{"compound": "hydroxylated monoclinic HfO2(001), with 7.6 bridging OH per nm², then modified (added HF: 5.7 per nm²)", "system": "recoil ejection of HfF from the surface, HfF kicked as a whole normal to and out of the surface, 5 Hf-O and 1 Hf-F bonds to the surface, Hf lying 1.93 Å below the top atom, 1.06 nm² lateral cell, 0 K", "method": "r2SCAN", "mean length of its Hf-O bonds to the surface before the kick [Å]": 2.12, "d(Hf–F) for the bond to the surface before the kick [Å]": 2.10, "Hf-F bond length within the group before the kick [Å]": 2.03, "initial net Bader charge of the group [e]": 1.94, "net Bader charge of the kicked hafnium atom prior to recoil [e]": 2.70, "average Bader charge on the bonded F neighbours prior to recoil [e]": -0.77}